Calculated properties

crystal & space group & system & functional & remark & result \\
\hline
SbTaBi2I2 & P-6m2 & - & LAK & - & density of states within about 0.2 eV of the Fermi energy 0.564 states/eV per atom \\
Al6NiCo2 & P-3m1 & - & PBE & - & density of states within about 0.2 eV of the Fermi energy 0.592 states/eV per atom \\
TaHfCo4Ge4 & Cmmm & - & r2SCAN & - & density of states within about 0.2 eV of the Fermi energy 0.499 states/eV per atom \\
cubic perovskite strontium ferrate(IV) & Pm-3m & - & PBEsol & - & density of states within about 0.2 eV of the Fermi energy 0.225 states/eV per atom; spin polarisation near the Fermi level -29.44 %; G_VRH 102.1 GPa; Young's modulus (Voigt–Reuss–Hill average) 255.0 GPa; c11 290.1 GPa; c12 108.1 GPa \\
Ag2In & Cm & - & LAK & - & density of states within about 0.2 eV of the Fermi energy 0.224 states/eV per atom \\
Al4CuRu & Cmmm & +2% biaxial strain in the (100) plane & PBE & - & density of states within about 0.2 eV of the Fermi energy 0.295 states/eV per atom \\
trinickel aluminide (Ni3Al) & Pmmn & on the lattice of Cu3Al & LDA & - & density of states within about 0.2 eV of the Fermi energy 1.349 states/eV per atom \\
IrLaKO4 & I4mm & +1.5% biaxial strain in the (110) plane & WC & - & density of states within about 0.2 eV of the Fermi energy 0.531 states/eV per atom \\
PtIrSi2 & Pmc2_1 & on the lattice of IrNiSi2 & LDA & - & density of states within about 0.2 eV of the Fermi energy 0.198 states/eV per atom \\
Co3PtSi4 & R3 & - & LAK & - & density of states within about 0.2 eV of the Fermi energy 0.432 states/eV per atom \\
CoGa & R-3m & - & PBE & - & density of states within about 0.2 eV of the Fermi energy 0.747 states/eV per atom; average v_F 3.820 10⁵ m/s; spin polarisation near the Fermi level -43.04 %; highest spin moment of any atom 0.767 Bohr magnetons \\
MoZrS4 & P-6m2 & -0.8% uniaxial strain along [0001] & rSCAN & doubtful & density of states within about 0.2 eV of the Fermi energy 0.142 states/eV per atom \\